Simulation summary

compound & space group & theory & m$_h$* (harmonic average over directions) [m_0] \\
\hline
HgZnCd$_4$S$_4$Se$_2$ & No. 8 & DFT-LDA & 0.251 \\